Computed values

compound; system; method; remark; e²Qq/h (⁵⁵Mn) [MHz]
anatase (O2Ti); Mn incorporated on the Ti sublattice, charge +1, spin 2, about Cs symmetry, nucleus: Mn with 6 O at 1.84 to 1.94 Å, part of the defect and with the most spin; PBEsol on HSE06 geometries; "not checked against measurements; a lower, rearranged state exists; a state with opposed spins is lower; the ground state is unsure; not a gapped ground state in this method"; 2.69